DFT (PBEsol) run on Zr6Ag3Al2In [Cmmm, orthorhombic] finished: enthalpy of formation = -0.3 eV/atom
PET-OMAD-S (machine-learned potential) run on YRuGa [P-6m2, hexagonal] finished: enthalpy of formation = -0.4 eV/atom
r2SCAN meta-GGA run on Mg2CdZnTe4 [Pmm2, orthorhombic] finished: enthalpy of formation = -0.8 eV/atom
DFT-LDA run on SrPt3In2 [P6/mmm, hexagonal] finished: enthalpy of formation = -0.7 eV/atom
DFT (PBEsol) run on LaAuZnP2 [P3m1, trigonal] finished: enthalpy of formation = -0.8 eV/atom
optB88-vdW run on NbCo2B4 [Immm, orthorhombic] finished: enthalpy of formation = -0.5 eV/atom
r2SCAN meta-GGA run on TaCu2Ga3 [P4/mmm, tetragonal] finished: enthalpy of formation = 0.0 eV/atom
RPA@r²SCAN run on WPt2 [I4/mmm] finished: enthalpy of formation = -0.2 eV/atom
WC run on K6PbGeSe6 [Cm, monoclinic] finished: enthalpy of formation = -1.0 eV/atom
DFT (PBEsol) run on ordered Mg0.5Zn0.5O [C2/c, monoclinic] finished: enthalpy of formation = -2.0 eV/atom
RPA@r²SCAN run on SrGaPO [P3m1, trigonal] finished: enthalpy of formation = -1.8 eV/atom
r2SCAN meta-GGA run on NbNiCuAl [P6_3mc, hexagonal] finished: enthalpy of formation = -0.3 eV/atom
DFT (PBEsol) run on GaAl4As3Bi2 [R3m] finished: enthalpy of formation = -0.2 eV/atom
DFT (PBEsol) run on MgGa2Ge [P4/mmm, tetragonal] finished: enthalpy of formation = -0.1 eV/atom
HSE06 hybrid DFT run on Mg2RhAl3 [R-3m, rhombohedral] finished: enthalpy of formation = -0.5 eV/atom
r2SCAN meta-GGA run on AuLi [Pmma, orthorhombic] finished: enthalpy of formation = -0.5 eV/atom
RPA@r²SCAN run on ordered Sn0.5Si2.5C [Amm2, orthorhombic] finished: enthalpy of formation = 0.4 eV/atom
r²SCAN+rVV10 run on Bi3AsS6 [R3m, rhombohedral] (remark: doubtful: it includes the strain energy of another functional's geometry) finished: enthalpy of formation = -0.4 eV/atom
PBEsol+SOC run on Ga4AlN4As [Imm2] finished: enthalpy of formation = -0.5 eV/atom
HSE06 hybrid DFT run on Ni6InSb [P-6m2, hexagonal] finished: enthalpy of formation = -0.1 eV/atom
r²SCAN+rVV10 run on Ag2InBSe4 [I-4] (remark: doubtful: it includes the strain energy of another functional's geometry) finished: enthalpy of formation = -0.3 eV/atom
HSE06 hybrid DFT run on TiIr2Al [I4/mmm, tetragonal] finished: enthalpy of formation = -1.2 eV/atom
N12 run on Nb3C2P [P6_3/mmc, hexagonal] finished: enthalpy of formation = -0.8 eV/atom
DFT (PBEsol) run on BaAuAl2Ge [I4mm, tetragonal] finished: enthalpy of formation = -0.6 eV/atom